| formula | case | functional | remark | result |
|---|---|---|---|---|
| dried a-SiO2 slab with a free OH coverage of 1.4 nm⁻² and strained Si exposed at the surface | Si atom (bonded to 2 N and 2 C) of intact adsorbed SiMe2(NMe2)2, coverage 0.69 per nm² | HSE06 ΔSCF on r²SCAN+rVV10 geometries | not checked against measurements; one small patch, and a learned potential made the glass; the surface is metastable, as it has a lower form | core-level Si 2p3/2 binding-energy shift (relative to Si bonded to 2 N and 2 C in gaseous SiMe2(NMe2)2) 1.52 eV |
| bare C54-TiSi2(001) | Si atom (in H7NSi3; bonded to 2 H and N, and to Si and Ti of the surface) of reacted trisilylamine (split into H8NSi3 (on Si and Ti) and H (on Si and Ti)), coverage 0.64 per nm² | PBEsol ΔSCF on r²SCAN+rVV10 geometries | not checked against measurements; the thin slab distorts; the surface is metastable, as it has a lower form; other products may be lower | core-level Si 2p3/2 binding-energy shift (relative to Si bonded to 3 H and N in gaseous SiH3(NSi2H6), after adding the adsorbate-free surface's work function) -2.64 eV |
| bare (010) surface of NiSi (space group Pnma, b < a and b < c) | Si atom (in H7NSi3; bonded to 2 H and N, and to Ni of the surface) of reacted trisilylamine (split into H7NSi3 (on Ni and Si), H (on Si) and H (on Ni)), coverage 0.89 per nm² | PBEsol ΔSCF on r²SCAN+rVV10 geometries | not checked against measurements; the thin slab distorts; the surface is metastable, as it has a lower form; other products may be lower | core-level Si 2p3/2 binding-energy shift (relative to Si bonded to 3 H and N in gaseous SiH3(NSi2H6), after adding the adsorbate-free surface's work function) -2.01 eV |
| bare cubic TaN(100), distorted | Si atom (in Cl2HSi; bonded to H and 2 Cl, and to Ta of the surface) of reacted SiHCl3 (split into Cl2HSi (on Ta) and Cl (on Ta)), coverage 0.65 per nm² | RPBE ΔSCF on r²SCAN+rVV10 geometries | not checked against measurements; the thin slab distorts; the surface is metastable, as it has a lower form; the slab is probably too thin, so it may be 0.4 eV off; other products may be lower | core-level Si 2p3/2 binding-energy shift (relative to Si bonded to H and 3 Cl in gaseous SiHCl3, after adding the adsorbate-free surface's work function) -4.77 eV |
| β-Si3N4 (0001) with surface densities of 6.0 nm⁻² for NH2 and 6.0 nm⁻² for NH | Si atom (in C4H12NSi; bonded to 2 H and N, and to N of the surface) of the adsorbed product of the step N-H* + SiH2(NHtBu)2 → N-SiH2(NHtBu)* + tBuNH2, coverage 0.67 per nm² | r²SCAN ΔSCF on r²SCAN+rVV10 geometries | not checked against measurements; the product may have lower forms | core-level Si 2p3/2 binding-energy shift (relative to Si bonded to 2 H and 2 N in gaseous SiH2(NHtBu)2) -1.15 eV; initial-state part of the Si 2p3/2 shift (relative to Si bonded to 2 H and 2 N in gaseous SiH2(NHtBu)2) -0.19 eV; final-state (screening) part of the Si 2p3/2 shift (relative to Si bonded to 2 H and 2 N in gaseous SiH2(NHtBu)2) -0.96 eV |
| Ge(100)-(2×1):H,OH with one of each on every dimer and all OH along the same edge of the row | Si atom (in SiH3; bonded to 3 H, and to O of the surface) of the adsorbed product of the step O-H* + SiH3(NiPr2) → O-SiH3* + HNiPr2, coverage 0.78 per nm² | r²SCAN ΔSCF on r²SCAN+rVV10 geometries | not checked against measurements; the product may have lower forms | core-level Si 2p3/2 binding-energy shift (relative to Si bonded to 3 H and N in gaseous SiH3(NiPr2)) -0.75 eV; initial-state part of the Si 2p3/2 shift (relative to Si bonded to 3 H and N in gaseous SiH3(NiPr2)) 0.67 eV; final-state (screening) part of the Si 2p3/2 shift (relative to Si bonded to 3 H and N in gaseous SiH3(NiPr2)) -1.42 eV |
| uncovered (111) face of CoSi2 with a terminal silicon–cobalt–silicon trilayer | Si atom (in ClHSi; bonded to H and Cl, and to Co and Si of the surface) of reacted SiH2Cl2 (split into ClH2Si (on Co and Si) and Cl (on Co and Si)), coverage 0.91 per nm² | r²SCAN ΔSCF on r²SCAN+rVV10 geometries | not checked against measurements; other products may be lower | core-level Si 2p3/2 binding-energy shift (relative to Si bonded to 2 H and 2 Cl in gaseous SiH2Cl2, after adding the adsorbate-free surface's work function) -2.96 eV; initial-state part of the Si 2p3/2 shift (relative to Si bonded to 2 H and 2 Cl in gaseous SiH2Cl2, after adding the adsorbate-free surface's work function) 0.27 eV; final-state (screening) part of the Si 2p3/2 shift (relative to Si bonded to 2 H and 2 Cl in gaseous SiH2Cl2, after adding the adsorbate-free surface's work function) -3.23 eV |
| hydroxylated m-HfO2(-111) slab with 2.3 singly coordinated and 2.3 bridge-bonded OH groups per nm² of surface | Si atom (bonded to 3 Cl and Si) of intact adsorbed Si2Cl6, coverage 0.76 per nm² | PBEsol ΔSCF on r²SCAN+rVV10 geometries | not checked against measurements; partly dissociated, with a bond stretched by over 18%; at best metastable, as a reacted form is lower | core-level Si 2p3/2 binding-energy shift (relative to Si bonded to 3 Cl and Si in gaseous Si2Cl6) -2.07 eV |
| Al2O3 (amorphous, 7.2 surface OH per nm²) | Si atom (in Br3Si; bonded to 3 Br, and to O of the surface) of reacted SiBr4 (split into Br3HOSi (with OH from the slab, with no bond to the surface) and Br (on Al)), coverage 0.90 per nm² | HSE06 ΔSCF on r²SCAN+rVV10 geometries | not checked against measurements; one small patch, and a learned potential made the glass; the surface is metastable, as it has a lower form; other products may be lower | core-level Si 2p3/2 binding-energy shift (relative to Si bonded to 4 Br in gaseous SiBr4) -1.49 eV |
| Ir(111) with a quarter monolayer of O adsorbed at fcc hollows in a (2×2) pattern | Si atom (bonded to 2 H, and to O and Ir of the surface) of intact adsorbed SiH2, coverage 0.98 per nm² | r²SCAN ΔSCF on r²SCAN+rVV10 geometries | not checked against measurements; at best metastable, as a reacted form is lower; a bond of the surface opens | core-level Si 2p3/2 binding-energy shift (relative to Si bonded to 2 H in gaseous SiH2, after adding the adsorbate-free surface's work function) -3.13 eV; initial-state part of the Si 2p3/2 shift (relative to Si bonded to 2 H in gaseous SiH2, after adding the adsorbate-free surface's work function) 0.48 eV; final-state (screening) part of the Si 2p3/2 shift (relative to Si bonded to 2 H in gaseous SiH2, after adding the adsorbate-free surface's work function) -3.61 eV |
| pristine ruthenium (0001) substrate | Si atom (bonded to H and 3 C) of intact adsorbed SiHMe3, coverage 0.99 per nm² | PBEsol ΔSCF on r²SCAN+rVV10 geometries | not checked against measurements; at best metastable, as a reacted form is lower | core-level Si 2p3/2 binding-energy shift (relative to Si bonded to H and 3 C in gaseous SiHMe3, after adding the adsorbate-free surface's work function) -0.80 eV |
| Si(100)-(2×1):F with F–Si–Si–F dimers | Si atom (bonded to 3 C and N) of intact adsorbed SiMe3(NMe2), coverage 0.85 per nm² | r²SCAN ΔSCF on r²SCAN+rVV10 geometries | not checked against measurements | core-level Si 2p3/2 binding-energy shift (relative to Si bonded to N and 3 C in gaseous SiMe3(NMe2)) 1.41 eV; initial-state part of the Si 2p3/2 shift (relative to Si bonded to N and 3 C in gaseous SiMe3(NMe2)) 2.72 eV; final-state (screening) part of the Si 2p3/2 shift (relative to Si bonded to N and 3 C in gaseous SiMe3(NMe2)) -1.31 eV |
| pristine molybdenum (110) substrate | Si atom (bonded to 3 H and N, and to 2 Mo of the surface) of intact adsorbed trisilylamine, coverage 0.89 per nm² | r²SCAN ΔSCF on r²SCAN+rVV10 geometries | not checked against measurements; partly dissociated, with a bond stretched by over 18%; at best metastable, as a reacted form is lower | core-level Si 2p3/2 binding-energy shift (relative to Si bonded to 3 H and N in gaseous SiH3(NSi2H6), after adding the adsorbate-free surface's work function) -2.07 eV; initial-state part of the Si 2p3/2 shift (relative to Si bonded to 3 H and N in gaseous SiH3(NSi2H6), after adding the adsorbate-free surface's work function) 1.00 eV; final-state (screening) part of the Si 2p3/2 shift (relative to Si bonded to 3 H and N in gaseous SiH3(NSi2H6), after adding the adsorbate-free surface's work function) -3.07 eV |
| hydroxylated bixbyite In2O3(111) surface with 3.4 bridging OH groups per nm² | Si atom (in C3H9Si; bonded to 3 C, and to O of the surface) of the adsorbed product of the step O-H* + SiMe3(NMe2) → O-SiMe3* + HNMe2, coverage 0.56 per nm² | HSE06 ΔSCF on r²SCAN+rVV10 geometries | not checked against measurements; the product may have lower forms | core-level Si 2p3/2 binding-energy shift (relative to Si bonded to N and 3 C in gaseous SiMe3(NMe2)) -0.98 eV |
| bare (110) face of RuAl | Si atom (bonded to 3 H and Cl) of intact adsorbed SiH3Cl, coverage 1.00 per nm² | r²SCAN ΔSCF on r²SCAN+rVV10 geometries | not checked against measurements; at best metastable, as a reacted form is lower | core-level Si 2p3/2 binding-energy shift (relative to Si bonded to 3 H and Cl in gaseous SiH3Cl, after adding the adsorbate-free surface's work function) -1.67 eV; initial-state part of the Si 2p3/2 shift (relative to Si bonded to 3 H and Cl in gaseous SiH3Cl, after adding the adsorbate-free surface's work function) 0.82 eV; final-state (screening) part of the Si 2p3/2 shift (relative to Si bonded to 3 H and Cl in gaseous SiH3Cl, after adding the adsorbate-free surface's work function) -2.49 eV |
| clean amorphous InGaZnO4 | Si atom (bonded to 3 H and N; Si-N 1.78 Å) of intact adsorbed trisilylamine, coverage 0.86 per nm² | r²SCAN ΔSCF on r²SCAN+rVV10 geometries | not checked against measurements; one small patch, and a learned potential made the glass; at best metastable, as a reacted form is lower | core-level Si 2p3/2 binding-energy shift (relative to Si bonded to 3 H and N in gaseous SiH3(NSi2H6)) -0.55 eV; initial-state part of the Si 2p3/2 shift (relative to Si bonded to 3 H and N in gaseous SiH3(NSi2H6)) 0.61 eV; final-state (screening) part of the Si 2p3/2 shift (relative to Si bonded to 3 H and N in gaseous SiH3(NSi2H6)) -1.16 eV |